Formula  System  Theory  Remark  Trap energy above the monoclinic HfO<sub>2</sub> valence band, +1/-1 transition [eV]
F-decorated V_O near the interface between the (001) face of monoclinic HfO<sub>2</sub> and amorphous SiO<sub>2</sub>  a-SiO<sub>2</sub> side of interface 1, d = 0.6 Å  HSE  one site in one model; includes a wider rearrangement of the stack; its depth differs with its charge; this method missed its lab check  5.01